DFT results

Within r2SCAN-D4//ωB97X-D3(BJ), gaseous AlCl (name: aluminium monochloride) (remark: not checked against measurements; more diffuse functions might bind the anion more) is found to have an adiabatic electron affinity of 0.32 eV and an anion vertical detachment energy of 0.41 eV. Within ωB97M-V//ωB97X-D3(BJ), gaseous MnBr(CO) (name: bromo(carbonyl)manganese) (remark: not checked against measurements; spin-contaminated; the ion may have a lower form) is found to have an adiabatic electron affinity of 1.15 eV and an anion vertical detachment energy of 1.49 eV. gaseous SiF(NEtMe) (name: (ethylmethylamido)fluorosilicon) was studied in ωB97M-V//ωB97X-D3(BJ) (remark: not checked against measurements; the ion is at best metastable), where its adiabatic electron affinity equals -0.37 eV. Within PBE0-D3(BJ)//ωB97X-D3(BJ), gaseous ReI5 (name: rhenium pentaiodide) (remark: not checked against measurements) is found to have an adiabatic electron affinity of 3.71 eV. gaseous CoH(chd) (name: (1,3-cyclohexadiene)hydridocobalt) was studied in r2SCAN-D4//ωB97X-D3(BJ) (remark: not checked against measurements; a ground state's spin is unsure), where its adiabatic electron affinity equals 0.54 eV and its anion vertical detachment energy equals 1.11 eV. Within PBE0-D3(BJ)//ωB97X-D3(BJ), gaseous CF3CH=CF2 (name: 1,1,3,3,3-pentafluoropropene) (remark: this method's mean absolute error is over its lab check's limit) is found to have an adiabatic electron affinity of 0.08 eV. Within PBE0-D3(BJ)//ωB97X-D3(BJ), gaseous Hf(NH2)(NMe2)3 (name: amidotris(dimethylamido)hafnium) (remark: not checked against measurements; the ion is at best metastable) is found to have an adiabatic electron affinity of -0.68 eV and an anion vertical detachment energy of 0.42 eV. Within r2SCAN-D4//ωB97X-D3(BJ), gaseous ZrF4(NH3) (name: amminetetrafluorozirconium) (remark: not checked against measurements; the ion is at best metastable; a dipole-bound anion wouldn't show in this basis) is found to have an adiabatic electron affinity of 0.02 eV. gaseous SiF3(OSiMe3) (name: trifluoro(trimethylsiloxy)silane) was studied in PBE0-D3(BJ)//ωB97X-D3(BJ) (remark: not checked against measurements; the ion is at best metastable; a dipole-bound anion wouldn't show in this basis), where its adiabatic electron affinity equals -0.58 eV. gaseous Se(vinyl)2 (name: divinylselenium) was studied in PBE0-D3(BJ)//ωB97X-D3(BJ) (remark: not checked against measurements; the ion is at best metastable), where its adiabatic electron affinity equals -0.63 eV and its anion vertical detachment energy equals 1.07 eV. Within PBE0-D3(BJ)//ωB97X-D3(BJ), gaseous PMe2(NCO) (name: (isocyanato)dimethylphosphine) (remark: not checked against measurements; the ion is at best metastable; a dipole-bound anion wouldn't show in this basis) is found to have an adiabatic electron affinity (the anion is in loosely held pieces) of 0.00 eV. gaseous AlMe2(Me-amd) (name: (N,N'-dimethylacetamidinato)dimethylaluminium) was studied in B2GP-PLYP-D3(BJ)//ωB97X-D3(BJ) (remark: not checked against measurements; the ion is at best metastable; a dipole-bound anion wouldn't show in this basis), where its adiabatic electron affinity equals -0.72 eV.